First-principles data

Within N12, In2AlP2As [P3m1] is found to have a bulk elastic modulus of 72 GPa. Within optB88-vdW, Cu2Ge [P-62m] is found to have a cell volume per atom of 13.9 A^3/atom. Within DFT-PBEsol, Ru2CaC2 [Fddd] is found to have a cell volume per atom of 13.2 A^3/atom. Within DFT-PBEsol, SnLiRbCl6 [P312] (+1.6% (0001) biaxial strain) is found to have an energy difference ΔE with respect to the unstrained lattice of 1.222 meV per atom and a ⟨σ_∥⟩ (tension positive) of 0.407 GPa. PtNiO4 [P2/m] was studied in rVV10, where its polycrystalline shear modulus in the Voigt-Reuss-Hill approximation equals 47.60 GPa, its Young's modulus (Voigt–Reuss–Hill average) equals 119.5 GPa and its Poisson's ratio (Hill) equals 0.256. Within WC, Zn2AgNi2Ca [P-3m1] is found to have an electronic density of states near the Fermi level (within about 0.2 eV) of 0.506 states/eV per atom. ordered In0.5Al0.5Cl3 [C2] was studied in r2SCAN+D3(BJ), where its cell volume per atom equals 24.5 A^3/atom. HfZrZnIn [P4mm] (on the lattice of HfTiZnIn) was studied in DFT-HSE06, where its electronic density of states near the Fermi level (within about 0.2 eV) equals 0.681 states/eV per atom and its mean Fermi speed equals 3.582 10⁵ m/s. Within DFT-r2SCAN, Sc3S [Cmcm] is found to have a density of 3.450 g/cm^3, an average distance from each atom to its closest neighbor of 2.677 Å, a lattice constant a of 3.526 Å, a b-axis lattice constant of 10.96 Å, a length of lattice vector c of 8.319 Å and an average distance from the S site to its 8 nearest neighbors of 2.708 Å. Within DFT-r2SCAN, GaCuLa [C2/m] is found to have a bulk resistivity at room temperature of 67.4 μΩ-cm. Cu2HgSnS4 [I-42m] (+1.5% biaxial strain in the (001) plane) was studied in MACE-MPA-0 (machine-learned potential) (remark: without LO-TO splitting), where its highest Γ-point phonon frequency equals 311 cm^-1. ordered In0.5Ga0.5N [P3m1] ([0001] axis strained uniaxially by -2%) was studied in r2SCAN-L, where its energy difference ΔE with respect to the unstrained lattice equals 3.559 meV per atom and its uniaxial stress σ (positive in tension) equals -5.065 GPa. Within PET-MAD-S 1.6 (machine-learned potential), HfNb2Mo [Immm] (remark: without LO-TO splitting) is found to have a highest Γ-point phonon frequency of 201 cm^-1. NiCu2Ir2 [C2/m] was studied in DFT-r2SCAN (remark: without LO-TO splitting), where its highest Γ-point phonon frequency equals 276 cm^-1. HfNi2P2 [P-3m1] (on the lattice of TaNi2P2) was studied in DFT-r2SCAN, where its phonon-limited in-plane resistivity ρ_ab at 300 K equals 20.60 μΩ-cm, its 300 K lattice-scattering resistivity along c equals 19.57 μΩ-cm, its total EPC strength λ equals 0.554 and its electronic mean free path ℓ at 300 K equals 4.538 nm. Within TASK, ordered MgSn0.5Ge0.5N2 [Pmn2_1] is found to have a calculated bandgap energy of 2.63 eV. ordered In0.2Al0.8As0.8P0.2 [R3m] was studied in PET-MAD-S 1.6+D3(BJ) (machine-learned potential), where its bulk elastic modulus equals 69 GPa. AuCaBaAs [F-43m] was studied in WC, where its orientationally averaged effective hole mass (harmonic average) equals 0.240 m_0, its polycrystalline shear modulus in the Voigt-Reuss-Hill approximation equals 18.88 GPa, its Young's modulus (Voigt–Reuss–Hill average) equals 50.09 GPa, its elastic constant C11 equals 94.96 GPa and its elastic constant C12 equals 24.73 GPa. Within DFT-r2SCAN, Ga7P6Sb [R3m] (remark: without LO-TO splitting) is found to have a highest Γ-point phonon frequency of 384 cm^-1. Within DFT-PBEsol, FePt4Ni4 [I4/mmm] is found to have an elastic constant C13 of 200.0 GPa, an elastic constant C33 of 340.7 GPa, an elastic constant C44 of 146.0 GPa, a maximum local spin moment of 3.006 Bohr magnetons, a Poisson's ratio (Hill) of 0.315 and an aggregate compressional wave velocity V_P of 4.984 km/s. L12 Pt3Zr [Pm-3m] was studied in DFT-PBEsol, where its electronic density of states near the Fermi level (within about 0.4 eV) equals 0.283 states/eV per atom, its polycrystalline shear modulus in the Voigt-Reuss-Hill approximation equals 118.2 GPa, its Young's modulus (Voigt–Reuss–Hill average) equals 306.6 GPa, its elastic constant C11 equals 376.2 GPa, its elastic constant C12 equals 189.3 GPa and its elastic constant C44 equals 138.2 GPa. Within r2SCAN+D3(BJ), ordered LaYP0.5Sb0.5Bi [P2/m] is found to have a cell volume per atom of 31.0 A^3/atom. InSn [P4/mmm] (at 4 GPa) was studied in MACE-MPA-0 (machine-learned potential) (remark: doubtful: it relaxed to a cell whose proportions differ from the given one's by over 8%; without LO-TO splitting), where its highest Γ-point phonon frequency equals 124 cm^-1. TiZr2S3Se3 [P3m1] was studied in rVV10, where its cell volume per atom equals 23.4 A^3/atom. Pt3Au [P4/mmm] was studied in DFT-PBEsol, where its electronic density of states near the Fermi level (within about 0.2 eV) equals 1.493 states/eV per atom, its mean Fermi speed equals 3.268 10⁵ m/s, its ħω_p (directional average) equals 6.747 eV, its basal-plane Drude plasma energy ħω_p equals 6.919 eV, its unscreened plasma frequency along c equals 6.388 eV and its orientationally averaged ρλ figure of merit equals 5.468 10⁻¹⁶ Ω m². Pd2La2O5 [P4_2/m] (sheared by +3% between the [001] and [110] axes) was studied in r2SCAN50+SOC, where its calculated smallest valence-to-conduction band gap at the same k-point equals 6.660 eV. Within PET-OMAD-S (machine-learned potential), NbWCuAl3 [R3m] is found to have a bulk elastic modulus of 164 GPa. Within SCAN, GeSi3C3Sn [Pmm2] is found to have an electronic density of states near the Fermi level (within about 0.2 eV) of 0.162 states/eV per atom. MoWTiSi6 [Fmm2] was studied in DFT-r2SCAN, where its bulk resistivity at room temperature equals 20.4 μΩ-cm. InSb-IV [Cmcm] ([100] axis strained uniaxially by -1.2%) was studied in AM05, where its calculated bandgap energy equals 0.00 eV. When unstrained InSb (zincblende, F-43m) is measured, the band gap is 0.18 eV (298 K). Within B1WC, ordered Sc0.5In0.25Al0.25N [C2/m] is found to have a calculated smallest valence-to-conduction band gap at the same k-point of 2.916 eV. Within DFT-r2SCAN, Sr2N2Cl [C2/c] (-1% (001) biaxial strain) is found to have a lattice constant a of 14.51 Å, a b-axis lattice constant of 4.063 Å, a length of lattice vector c of 6.829 Å, a density of 4.034 g/cm^3, an average distance from each atom to its closest neighbor of 2.078 Å and a minimum distance from N to its nearest neighbors of 1.313 Å.